Simulation summary

1. Li2BaSiO4 (space group P63cm): r²SCAN Ba 5p electron count per atom (filled states) 5.9, barium 5p band centre (filled states only, valence band top at zero) -10.44 eV, Si 3p electron count per atom (filled states) 0.9, silicon 3p band centre (filled states only, valence band top at zero) -3.58 eV, O 2p electron count per atom (filled states) 5.3, oxygen 2p band centre (filled states only, valence band top at zero) -2.04 eV
2. InLa6Se5 (space group C2/m): r2SCAN+rVV10 La 5d electron count per atom (filled states) 2.1, La 4f electron count per atom (filled states) 0.2, occupied La 4f band centre relative to E_F -2.18 eV, In 5s electron count per atom (filled states) 1.2, occupied In 5s band centre relative to E_F -5.12 eV, In 5p electron count per atom (filled states) 2.2
3. CoFeCrGe (space group Imm2): r²SCAN Cr 3d electron count per atom (filled states) 5.1, occupied Cr 3d band centre relative to E_F -2.24 eV, Fe 3d electron count per atom (filled states) 7.0, occupied Fe 3d band centre relative to E_F -2.19 eV, Co 3d electron count per atom (filled states) 7.9, occupied Co 3d band centre relative to E_F -2.45 eV
4. C22H18CuLu2N2O18 (space group P-1): r2SCAN+rVV10 N 2p electron count per atom (filled states) 3.4, nitrogen 2p band centre (filled states only, valence band top at zero) -5.18 eV, H 1s electron count per atom (filled states) 0.6, hydrogen 1s band centre (filled states only, valence band top at zero) -5.86 eV, Lu 5d electron count per atom (filled states) 1.2, lutetium 5d band centre (filled states only, valence band top at zero) -4.74 eV
5. C10H6F3LiN6 (space group P-1): r2SCAN+rVV10 C 2p electron count per atom (filled states) 2.4, carbon 2p band centre (filled states only, valence band top at zero) -4.94 eV, N 2p electron count per atom (filled states) 3.6, nitrogen 2p band centre (filled states only, valence band top at zero) -3.06 eV, H 1s electron count per atom (filled states) 0.6, hydrogen 1s band centre (filled states only, valence band top at zero) -5.04 eV
6. RaNa3As2 (space group Immm): r2SCAN+rVV10 As 4s electron count per atom (filled states) 1.8, arsenic 4s band centre (filled states only, valence band top at zero) -9.21 eV, As 4p electron count per atom (filled states) 4.6, arsenic 4p band centre (filled states only, valence band top at zero) -1.23 eV
7. MoAc3N5 (space group I4/mcm): r²SCAN Ac 6d electron count per atom (filled states) 1.3, actinium 6d band centre (filled states only, valence band top at zero) -2.90 eV, Ac 5f electron count per atom (filled states) 0.4, actinium 5f band centre (filled states only, valence band top at zero) -2.35 eV, Mo 4d electron count per atom (filled states) 3.8, molybdenum 4d band centre (filled states only, valence band top at zero) -4.61 eV
8. Rb3Sb2I6Cl3 (space group P-3m1): r2SCAN+rVV10 Rb 4p electron count per atom (filled states) 6.0, rubidium 4p band centre (filled states only, valence band top at zero) -10.73 eV, Sb 5s electron count per atom (filled states) 1.9, antimony 5s band centre (filled states only, valence band top at zero) -8.15 eV, Sb 5p electron count per atom (filled states) 2.3, I 5p electron count per atom (filled states) 5.4
9. Sm2PmRb3S6 (space group C2/m): r2SCAN+rVV10 Rb 4p electron count per atom (filled states) 6.0, rubidium 4p band centre (filled states only, valence band top at zero) -9.99 eV, Pm 5d electron count per atom (filled states) 1.8, Sm 5d electron count per atom (filled states) 1.8, S 3p electron count per atom (filled states) 4.9, sulfur 3p band centre (filled states only, valence band top at zero) -1.28 eV
10. AlInZn3O6 (space group R3m): r²SCAN Al 3p electron count per atom (filled states) 0.7, aluminum 3p band centre (filled states only, valence band top at zero) -4.70 eV, O 2p electron count per atom (filled states) 5.2, oxygen 2p band centre (filled states only, valence band top at zero) -2.99 eV
11. CrAgRb2Cl6 (space group Fm-3m): r2SCAN+U+rVV10 Rb 4p electron count per atom (filled states) 6.0, rubidium 4p band centre (filled states only, valence band top at zero) -9.15 eV, Ag 4d electron count per atom (filled states) 9.8, silver 4d band centre (filled states only, valence band top at zero) -1.81 eV, Cr 3d electron count per atom (filled states) 4.5, chromium 3d band centre (filled states only, valence band top at zero) -2.22 eV
12. C9H12ClN3O4 (space group P-1): r2SCAN+rVV10 N 2p electron count per atom (filled states) 3.2, nitrogen 2p band centre (filled states only, valence band top at zero) -6.66 eV, Cl 3p electron count per atom (filled states) 5.7, chlorine 3p band centre (filled states only, valence band top at zero) -0.65 eV
13. ScCu2Au (space group Pmmn): r²SCAN Sc 3d electron count per atom (filled states) 2.0, occupied Sc 3d band centre relative to E_F -2.53 eV, Cu 3d electron count per atom (filled states) 9.7, occupied Cu 3d band centre relative to E_F -2.96 eV, Au 5d electron count per atom (filled states) 9.6, occupied Au 5d band centre relative to E_F -5.37 eV
14. Ba3Ge2Sb2 (space group Immm): r2SCAN+rVV10 Sb 5s electron count per atom (filled states) 1.7, occupied Sb 5s band centre relative to E_F -9.19 eV, Sb 5p electron count per atom (filled states) 4.2, occupied Sb 5p band centre relative to E_F -2.38 eV
15. VAlMgO4 (space group Imma): r2SCAN+U Al 3p electron count per atom (filled states) 0.7, aluminum 3p band centre (filled states only, valence band top at zero) -5.43 eV, V 3d electron count per atom (filled states) 3.1, vanadium 3d band centre (filled states only, valence band top at zero) -2.35 eV, O 2p electron count per atom (filled states) 5.2, oxygen 2p band centre (filled states only, valence band top at zero) -4.25 eV
16. Al2Ga2AgY (space group P-3m1): r²SCAN Y 4d electron count per atom (filled states) 2.3, occupied Y 4d band centre relative to E_F -2.79 eV, Ag 4d electron count per atom (filled states) 9.7, occupied Ag 4d band centre relative to E_F -6.00 eV, Ga 4s electron count per atom (filled states) 1.1, occupied Ga 4s band centre relative to E_F -7.18 eV